Computed values

C in Fd-3m, O on C's site, charge -2, Cs but nearly C2v symmetry, atom: the defect's O, with 2 C as neighbours by DFT (r2SCAN) => ∠(C–O–C) 130 °